First-principles data

Within r2SCAN-D4//PBE0-D3(BJ), the gas-phase reaction Rh(EtCp)(cod) → Rh(cod) + EtCp (cod: 1,5-cyclooctadiene) (remark: not checked against measurements) is found to have an enthalpy change for the reaction at 298 K of 376.9 kJ mol⁻¹.
Within optB88-vdW//PBE0-D3(BJ), the gas-phase reaction CH3CH(CH3)CH(CH3)CH3 → CH3C(CH3)C(CH3)CH3 + H2 (remark: not checked against measurements) is found to have an enthalpy change for the reaction at 298 K of 95.6 kJ mol⁻¹.
Within PBE0-D3(BJ), the gas-phase reaction BiBr3 + NH3 → BiBr2(NH2) + HBr (remark: not checked against measurements) is found to have a ΔH(298 K) of reaction of 105.8 kJ mol⁻¹ and a ΔS(298 K, 1 bar) for the reaction of 15 J/(mol K).
Within CCSD(T)//PBE0-D3(BJ), the gas-phase reaction RhH(PF3)4 → RhH(PF3)3 + PF3 (remark: not checked against measurements) is found to have an enthalpy change for the reaction at 298 K of 130.8 kJ mol⁻¹.
the gas-phase reaction Ti(CH3)Cl3 → Ti(CH3)Cl2 + Cl was studied in ωB97M-V//PBE0-D3(BJ) (remark: not checked against measurements), where its enthalpy change for the reaction at 298 K equals 393.4 kJ mol⁻¹.
Within RPBE//PBE0-D3(BJ), the gas-phase reaction Al(dmap)Cl2 → AlCl2 + dmap (dmap: 1-dimethylamino-2-propoxide) (remark: not checked against measurements) is found to have an enthalpy change for the reaction at 298 K of 462.2 kJ mol⁻¹.
the gas-phase ligand-exchange reaction HfF4 + Zn(C2H5)2 → Hf(C2H5)F3 + Zn(C2H5)F was studied in PBE0-D3(BJ)//ωB97X-D3(BJ) (remark: not checked against measurements), where its molar reaction enthalpy ΔrH at T = 298 K equals 96.5 kJ mol⁻¹.
the gas-phase reaction Hf(CH3O)(MeCp)2(CH3) + SiH3NHSiH3 → Hf(N(SiH3)2)(CH3O)(MeCp)2 + CH4 (second reactant: a molecular model of an imide bridge; surface modeled: silicon nitride) was studied in PBE0-D3(BJ)//ωB97X-D3(BJ) (remark: not checked against measurements), where its molar reaction enthalpy ΔrH at T = 298 K equals -126.5 kJ mol⁻¹.